Simulation summary

Calculations on a free-standing 0.59 nm thick (001) film of TaAs (I4₁md, no. 109) (asymmetric slab of 4 atomic layers, ordered H adlayer (8.4 atoms/nm²) on the Ta-terminated top surface) with DFT (r2SCAN) (remark: magnetic here, unlike the bulk, perhaps spuriously) yield an adsorbate height h_H measured from the film's topmost atom of 1.15 Å and a smallest H adatom–Ta nearest-neighbour separation of 2.07 Å.
With DFT (r2SCAN), we obtain for a free-standing 0.71 nm thick (0001) film of WC (P6̄m2, no. 187) (ordered array of 6.8 hydrogen adatoms per nm² on the upper face of 5 atomic layers ending in tungsten on both sides) an adsorbate height h_H measured from the film's topmost atom of 0.98 Å and a smallest H adatom–W nearest-neighbour separation of 1.96 Å.